Simulation summary

At the r²SCAN molecular dynamics level, one impact of a neutral 25 eV Kr atom on bare Ru(0001) (incident along the normal, on a line that passes 0.77 Å from Ru at the top and 1.30 Å from Ru 2.0 Å below the top, slab at 0 K) (remark: one trajectory, not a mean) shows a maximum depth d<sub>max</sub> of Kr below the topmost host atom (negative above it) of -1.11 Å, a distance of closest approach between the projectile and any Ru atom of 1.70 Å and a largest kinetic energy acquired by a recoiling Ru atom of the target of 11.17 eV.